{"compound": "tetragonal P42/nmc ZrO2 with N occupying 3.12% of anion sites and compensating V_O on 1.56% of O sites", "system": "lattice-matched to the (001) plane of the polar phase at +2% biaxial strain, in its own lowest-energy orientation, Zr32O61N2 supercell", "method": "r2SCAN+rVV10", "remark": "the tetragonal cell is distorted, and is tetragonal only on average", "mean Bader net atomic charge on zirconium [e]": 2.67, "mean Bader net atomic charge on oxygen [e]": -1.34, "mean Bader net atomic charge on nitrogen [e]": -1.71}
{"compound": "gas-phase reaction Si(CH3)3(N(CH3)2) + HOSiH2OSiH2OH → Si(CH3)3(OSiH2OSiH2OH) + HN(CH3)2", "system": "path: proton relay through the neighboring OH; second reactant: a molecular model of a pair of neighbouring silanols; surface modeled: silica", "method": "r2SCAN-D4 on a saddle from the learned potential OrbMol-v2", "remark": "not checked against measurements; DFT didn't confirm this saddle; the direct proton transfer may be lower", "singlet transition-state energy without ZPE relative to the free reactants [kJ mol⁻¹]": 9.1}